| Compound | Space group | System | Functional | Remark | Result |
|---|---|---|---|---|---|
| Ca-Ni-Al-Ga compound CaNi₂AlGa | I4̄m2 | - | DFT-PBEsol | - | electronic density of states near the Fermi level (within about 0.2 eV) 0.583 states/eV per atom |
| AgCu2Sn4 | C2/m | - | vdW-DF-cx | - | electronic density of states near the Fermi level (within about 0.2 eV) 0.362 states/eV per atom |
| SrPtGa2Si | I4mm | at 10 GPa | HLE17 | - | electronic density of states near the Fermi level (within about 0.2 eV) 0.352 states/eV per atom |
| Ti-Co compound TiCo₅ | F4̄3m | - | LAK | doubtful | electronic density of states near the Fermi level (within about 0.2 eV) 0.952 states/eV per atom; electron spin polarization in an energy window around EF -43.23 %; largest local magnetic moment (spin contribution) 2.004 Bohr magnetons |
| Sr2Ni6Sn | C2/m | - | r2SCAN+SOC | - | electronic density of states near the Fermi level (within about 0.2 eV) 0.856 states/eV per atom |
| V3Al | P63/mmc | - | HISS | doubtful: the average over energy may be far from the value at the Fermi level itself, and can even change the other way | electronic density of states near the Fermi level (within about 0.2 eV) 0.514 states/eV per atom |
| S₂Se₂SnTi | C2/m | - | rVV10 | - | electronic density of states near the Fermi level (within about 0.2 eV) 0.266 states/eV per atom; G_VRH 17.71 GPa; Hill Young's modulus EH 45.85 GPa; Voigt-Reuss-Hill Poisson ratio ν_VRH 0.295 |
| Hf-In compound Hf₅In₃ | Cmmm | - | DFT-r2SCAN | - | electronic density of states near the Fermi level (within about 0.2 eV) 0.667 states/eV per atom |
| F₂NbO | P4/mmm | - | DFT-PBEsol | - | electronic density of states near the Fermi level (within about 0.2 eV) 0.442 states/eV per atom; mean Fermi velocity ⟨vF⟩ 4.609 10⁵ m/s; G_VRH 56.50 GPa; Hill Young's modulus EH 149.8 GPa; c11 315.5 GPa; c12 20.74 GPa |
| hafnium nickel phosphide (Hf₃NiP) | Cmcm | - | DFT-PBEsol | - | electronic density of states near the Fermi level (within about 0.2 eV) 0.500 states/eV per atom; G_VRH 60.70 GPa; Hill Young's modulus EH 159.5 GPa; Voigt-Reuss-Hill Poisson ratio ν_VRH 0.314; longitudinal sound speed in the polycrystalline material 4.414 km s⁻¹; transverse sound velocity vt of the polycrystalline aggregate 2.299 km s⁻¹ |
| titanium rhodium zinc germanide (TiRh₄Zn₂Ge) | P4/mmm | - | WC | - | electronic density of states near the Fermi level (within about 0.2 eV) 0.310 states/eV per atom |
| MoPd | Pmma | +4.5% biaxial strain in the (100) plane | TPSS | - | electronic density of states near the Fermi level (within about 0.2 eV) 0.885 states/eV per atom; mean Fermi velocity ⟨vF⟩ 3.341 10⁵ m/s |
| LaNiPtScZn₄ | Amm2 | - | r2SCAN+rVV10 | - | electronic density of states near the Fermi level (within about 0.2 eV) 0.455 states/eV per atom |
| L12 ZrPt3 | Pm-3m | - | DFT-r2SCAN | - | electronic density of states near the Fermi level (within about 0.2 eV) 0.156 states/eV per atom; mean Fermi velocity ⟨vF⟩ 3.890 10⁵ m/s; G_VRH 113.0 GPa; Hill Young's modulus EH 293.5 GPa; c11 366.9 GPa; c12 180.9 GPa |
| hafnium vanadium chromium nitride (HfVCr₂N₂) | Amm2 | - | DFT-PBEsol | - | electronic density of states near the Fermi level (within about 0.2 eV) 0.944 states/eV per atom; electron spin polarization in an energy window around EF 6.48 %; largest local magnetic moment (spin contribution) 0.596 Bohr magnetons |
| C₂Si₂U₃ | I4/mmm | - | DFT-r2SCAN | - | electronic density of states near the Fermi level (within about 0.2 eV) 1.051 states/eV per atom; electron spin polarization in an energy window around EF 63.83 %; largest local magnetic moment (spin contribution) 1.899 Bohr magnetons |